Calculated properties

Ti₄Ta₄CrMo (space group P1̄), -3.6% biaxial strain in the (001) plane by optB88-vdW => density of states N(E) averaged over approximately E_F ± 0.2 eV 1.321 states/eV per atom, E(ε) − E(0) 34.36 meV atom⁻¹, half-trace of the in-plane stress tensor (compression negative) -9.167 GPa
HfZr₂TaN₄ (space group P3m1) by hybrid DFT (HSE06) => density of states N(E) averaged over approximately E_F ± 0.2 eV 0.309 states/eV per atom
GaAlTe₃ (space group R32) by r²SCAN+D3(BJ) => density of states N(E) averaged over approximately E_F ± 0.2 eV 0.095 states/eV per atom
TiV3C2N2 (space group I4/mmm), on the lattice of TiNb3C2N2 by r²SCAN+SOC => density of states N(E) averaged over approximately E_F ± 0.2 eV 0.810 states/eV per atom
ZrSi₂Ge (space group I4/mmm) by DFT (LDA) => density of states N(E) averaged over approximately E_F ± 0.2 eV 0.507 states/eV per atom, mean magnitude of the group velocity on the Fermi surface 5.607 10⁵ m/s
Pd₂Au₂Sn (space group I4/mmm), on the lattice of Pd2Au2Al by hybrid DFT (HSE06) => density of states N(E) averaged over approximately E_F ± 0.2 eV 0.269 states/eV per atom
In₃NAsSb (space group P3m1), +1% uniaxial strain along [1-100] by optB86b-vdW => density of states N(E) averaged over approximately E_F ± 0.2 eV 0.177 states/eV per atom
ZrWNb₂ (space group Fm3̄m) by DFT (LDA) => density of states N(E) averaged over approximately E_F ± 0.2 eV 1.306 states/eV per atom, mean magnitude of the group velocity on the Fermi surface 5.083 10⁵ m/s
Pd₄Ni (space group I4/mmm), +2% uniaxial strain along [110] by hybrid DFT (HSE06) => density of states N(E) averaged over approximately E_F ± 0.2 eV 0.488 states/eV per atom, spin polarisation near the Fermi level -60.86 %, maximum spin magnetic moment on a single atom 1.371 μ_B, E(ε) − E(0) 1.544 meV atom⁻¹, uniaxial stress (+ tensile, − compressive) 1.727 GPa
Lu₂Mn₃NiSn₄ (space group C222) by DFT (r2SCAN) => density of states N(E) averaged over approximately E_F ± 0.2 eV 0.552 states/eV per atom, spin polarisation near the Fermi level -51.56 %, maximum spin magnetic moment on a single atom 3.975 μ_B
Ti₄CuAlN₂ (space group P6̄m2) by DFT-PBEsol => density of states N(E) averaged over approximately E_F ± 0.2 eV 0.609 states/eV per atom, elastic tensor component C11 312.7 GPa, elastic tensor component C12 91.79 GPa, elastic tensor component C13 102.4 GPa, elastic tensor component C33 286.7 GPa, elastic tensor component C44 29.59 GPa
LaIr₃B₂ (space group P6/mmm) by PBEsol+SOC => density of states N(E) averaged over approximately E_F ± 0.2 eV 0.402 states/eV per atom
SiGe7 (space group R3) by vdW-DF3-opt1 => density of states N(E) averaged over approximately E_F ± 0.2 eV 0.207 states/eV per atom
BaLaAg2Sb2 (space group P-3m1), on the lattice of BaLaPd2Sb2 by DFT (r2SCAN) => density of states N(E) averaged over approximately E_F ± 0.2 eV 0.484 states/eV per atom, Drude plasma energy ħω_p averaged over directions 2.218 eV, basal-plane Drude plasma energy ħω_p 2.695 eV, orientationally averaged ρλ figure of merit 35.01 10⁻¹⁶ Ω m², ρλ figure of merit for basal-plane transport 23.84 10⁻¹⁶ Ω m²
CaMgAuAl (space group Cmc2₁) by optB88-vdW => density of states N(E) averaged over approximately E_F ± 0.2 eV 0.431 states/eV per atom
MnCo₂Pb₃ (space group Cmmm) by r²SCAN+rVV10 => density of states N(E) averaged over approximately E_F ± 0.2 eV 0.424 states/eV per atom, spin polarisation near the Fermi level -1.45 %, maximum spin magnetic moment on a single atom 3.914 μ_B
Nb₆AlBi (space group Pm3̄) by hybrid DFT (HSE06) => density of states N(E) averaged over approximately E_F ± 0.2 eV 0.989 states/eV per atom
Mg3Ti3In2 (space group Amm2) by optB88-vdW => density of states N(E) averaged over approximately E_F ± 0.2 eV 0.778 states/eV per atom
Ti₂N (space group Cmcm) by DFT (LDA) => density of states N(E) averaged over approximately E_F ± 0.2 eV 0.490 states/eV per atom
LuHfZr2 (space group Cmmm) by optB86b-vdW => density of states N(E) averaged over approximately E_F ± 0.2 eV 1.436 states/eV per atom, mean magnitude of the group velocity on the Fermi surface 3.817 10⁵ m/s
CoB2 (space group P63/mmc), on the lattice of RuB2 by rVV10 => density of states N(E) averaged over approximately E_F ± 0.2 eV 0.799 states/eV per atom
MoRu₃Si₂ (space group P4/mmm) by DFT-PBEsol => density of states N(E) averaged over approximately E_F ± 0.2 eV 0.418 states/eV per atom
fcc Ca, -1.5% uniaxial strain along [111] by hybrid DFT (HSE06) => density of states N(E) averaged over approximately E_F ± 0.2 eV 0.947 states/eV per atom, mean magnitude of the group velocity on the Fermi surface 5.547 10⁵ m/s
MgLaCu₂ (space group Fm3̄m) by DFT (r2SCAN) => density of states N(E) averaged over approximately E_F ± 0.2 eV 0.820 states/eV per atom, mean magnitude of the group velocity on the Fermi surface 4.154 10⁵ m/s